{"compound": "MnRu2Al3", "space_group": "P-3m1", "system": "double counting: fixed, bands: r2scan, kelvin: 600", "method": "r²SCAN+DMFT at 600 K with a fixed double counting, paramagnetic", "paramagnet's gap by DMFT [eV]": 0.0, "paramagnet's largest lasting local moment along one axis by DMFT [μB]": 2.80, "largest instantaneous local moment along one axis by DMFT [μB]": 3.10}
{"compound": "Mn₂SiC", "space_group": "R3̄m", "system": "double counting: fixed, bands: r2scan, kelvin: 600", "method": "r²SCAN+DMFT at 600 K with a fixed double counting, paramagnetic", "paramagnet's gap by DMFT [eV]": 0.0, "paramagnet's largest lasting local moment along one axis by DMFT [μB]": 0.80, "largest instantaneous local moment along one axis by DMFT [μB]": 2.06}
{"compound": "V4MnFe3", "space_group": "P4/mmm", "method": "r²SCAN+DMFT at 600 K with a fixed double counting, paramagnetic", "paramagnet's gap by DMFT [eV]": 0.0, "largest instantaneous local moment along one axis by DMFT [μB]": 2.62, "paramagnet's largest lasting local moment along one axis by DMFT [μB]": 2.34}
{"compound": "Ti₃Nb₂Fe₃Ru₂Sb₅", "space_group": "Imm2", "system": "double counting: fixed, bands: r2scan, kelvin: 600", "method": "r²SCAN+DMFT at 600 K with a fixed double counting, paramagnetic", "paramagnet's gap by DMFT [eV]": 0.0, "paramagnet's largest lasting local moment along one axis by DMFT [μB]": 0.80, "largest instantaneous local moment along one axis by DMFT [μB]": 1.80}
{"compound": "NbMnBe₂", "space_group": "R3̄m", "system": "double counting: fixed, bands: r2scan, kelvin: 600", "method": "r²SCAN+DMFT at 600 K with a fixed double counting, paramagnetic", "paramagnet's gap by DMFT [eV]": 0.0, "largest instantaneous local moment along one axis by DMFT [μB]": 2.32}
{"compound": "Co₂Pd₃Be₄", "space_group": "I4/mmm", "system": "double counting: fixed, bands: r2scan, kelvin: 600", "method": "r²SCAN+DMFT at 600 K with a fixed double counting, paramagnetic", "paramagnet's gap by DMFT [eV]": 0.0}
{"compound": "Co₆NiPd", "space_group": "Fm3̄m", "system": "double counting: fixed, bands: pbesol, kelvin: 600", "method": "PBEsol+DMFT at 600 K with a fixed double counting, paramagnetic", "paramagnet's gap by DMFT [eV]": 0.0, "mass enhancement by DMFT": 2.71, "electronic heat capacity coefficient γ by DMFT, per formula unit [mJ/(mol K²)]": 164.5, "paramagnet's largest lasting local moment along one axis by DMFT [μB]": 1.05, "largest instantaneous local moment along one axis by DMFT [μB]": 1.70}
{"compound": "ZnFeO₂", "space_group": "Fdd2", "system": "double counting: following, kelvin: 600", "method": "r²SCAN+DMFT at 600 K, paramagnetic", "paramagnet's gap by DMFT [eV]": 1.5, "paramagnet's largest lasting local moment along one axis by DMFT [μB]": 3.83, "largest instantaneous local moment along one axis by DMFT [μB]": 3.85}
{"compound": "Ti3FeN", "space_group": "Pm-3m", "system": "double counting: fixed, bands: r2scan, kelvin: 600", "method": "r²SCAN+DMFT at 600 K with a fixed double counting, paramagnetic", "paramagnet's gap by DMFT [eV]": 0.0}
{"compound": "TiMn", "space_group": "Pm3̄m", "system": "double counting: fixed, bands: pbesol, kelvin: 600", "method": "PBEsol+DMFT at 600 K with a fixed double counting, paramagnetic", "paramagnet's gap by DMFT [eV]": 0.0, "mass enhancement by DMFT": 1.55, "electronic heat capacity coefficient γ by DMFT, per formula unit [mJ/(mol K²)]": 10.9, "paramagnet's largest lasting local moment along one axis by DMFT [μB]": 0.64, "largest instantaneous local moment along one axis by DMFT [μB]": 2.07}
{"compound": "HfNbWFe₃", "space_group": "R3m", "system": "double counting: fixed, bands: r2scan, kelvin: 600", "method": "r²SCAN+DMFT at 600 K with a fixed double counting, paramagnetic", "paramagnet's gap by DMFT [eV]": 0.0, "paramagnet's largest lasting local moment along one axis by DMFT [μB]": 0.55, "largest instantaneous local moment along one axis by DMFT [μB]": 1.86}
{"compound": "Fe₂PdAl₃", "space_group": "Pmmm", "system": "double counting: fixed, bands: pbesol, kelvin: 600", "method": "PBEsol+DMFT at 600 K with a fixed double counting, paramagnetic", "paramagnet's gap by DMFT [eV]": 0.0, "mass enhancement by DMFT": 2.05, "electronic heat capacity coefficient γ by DMFT, per formula unit [mJ/(mol K²)]": 27.3, "paramagnet's largest lasting local moment along one axis by DMFT [μB]": 0.80, "largest instantaneous local moment along one axis by DMFT [μB]": 1.83}
{"compound": "Nb₂V₄InSn", "space_group": "P4/mmm", "system": "double counting: fixed, bands: pbesol, kelvin: 600", "method": "PBEsol+DMFT at 600 K with a fixed double counting, paramagnetic", "paramagnet's gap by DMFT [eV]": 0.0, "mass enhancement by DMFT": 1.73, "electronic heat capacity coefficient γ by DMFT, per formula unit [mJ/(mol K²)]": 54.1, "paramagnet's largest lasting local moment along one axis by DMFT [μB]": 0.79, "largest instantaneous local moment along one axis by DMFT [μB]": 2.11}
{"compound": "VPdSi", "space_group": "Pnma", "system": "double counting: fixed, bands: pbesol, kelvin: 600", "method": "PBEsol+DMFT at 600 K with a fixed double counting, paramagnetic", "paramagnet's gap by DMFT [eV]": 0.0, "mass enhancement by DMFT": 2.06, "electronic heat capacity coefficient γ by DMFT, per formula unit [mJ/(mol K²)]": 13.7, "paramagnet's largest lasting local moment along one axis by DMFT [μB]": 1.07, "largest instantaneous local moment along one axis by DMFT [μB]": 2.22}
{"compound": "V2CrNi", "space_group": "P42/mmc", "system": "double counting: fixed, bands: pbesol, kelvin: 600", "method": "PBEsol+DMFT at 600 K with a fixed double counting, paramagnetic", "paramagnet's gap by DMFT [eV]": 0.0, "mass enhancement by DMFT": 1.55, "electronic heat capacity coefficient γ by DMFT, per formula unit [mJ/(mol K²)]": 32.9, "paramagnet's largest lasting local moment along one axis by DMFT [μB]": 0.82, "largest instantaneous local moment along one axis by DMFT [μB]": 2.19}
{"compound": "CoRhBi3", "space_group": "Cmmm", "system": "double counting: fixed, kelvin: 600", "method": "PBEsol+DMFT at 600 K with a fixed double counting, paramagnetic", "paramagnet's gap by DMFT [eV]": 0.0, "mass enhancement by DMFT": 1.76, "electronic heat capacity coefficient γ by DMFT, per formula unit [mJ/(mol K²)]": 22.1, "paramagnet's largest lasting local moment along one axis by DMFT [μB]": 0.83, "largest instantaneous local moment along one axis by DMFT [μB]": 1.52}